Calculated properties

According to ensemble Monte Carlo (on r²SCAN's valleys corrected by HSE06, with an input set by hand), LiGa2AsTe2 in I-4m2, no. 119 (bands: hse06, direction: fastest, kelvin: 300, field: 100, length: 50, height: 0.5) (remark: with an input chosen by hand) has a transient electron drift velocity averaged over the initial 50 nm at 100 kV/cm of 3.65 10⁷ cm/s and a Monte Carlo electron mobility along the field of 1400 cm2/V·s. According to GGA-PBEsol, La2Be2SiO7 in P-421m, no. 113 (temperature: 300) has a largest eigenvalue of the κ_l tensor at 300 K (Peierls–Boltzmann equation, DFT-PBEsol) of 8.07 W/m·K, an orientation-averaged κ_ph at 300 K with all elements monoisotopic, from PBEsol Boltzmann transport of 7.53 W/m·K, a four-phonon scattering fraction for heat-carrying phonons at 300 K (BTE, PBEsol) of 4.1 %, a MFP above which phonons contribute half of κ_L at 300 K from the Boltzmann transport equation with PBEsol of 73.7 nm, a phonon thermal conductivity in the a direction at 300 K from the BTE with PBEsol force constants of 7.25 W/m·K and a κ_L along b at 300 K (BTE, PBEsol) of 7.25 W/m·K.